Simulation summary

Ge2As2Te5 (P3m1, trigonal) by HSE (remark: without spin-orbit coupling) → theoretical band gap 0.12 eV
CsAuP (C2/m, monoclinic) by r²SCAN → volume 30.8 Å³/atom
Ca3Ta2N4 (P-3m1, trigonal) by r²SCAN → formation energy -1.21 eV/atom
NaMnTe2 (P-3m1, trigonal) by r²SCAN → density 5.10 g/cm³, energy above competing phases 35 meV/atom, cohesive energy 2.93 eV/atom, states at Fermi level 0.54 per eV per atom [measured: NaMnTe2 (P3m1): density = 4.068 g/cm³ (single crystal, X-ray density, single-crystal X-ray diffraction)]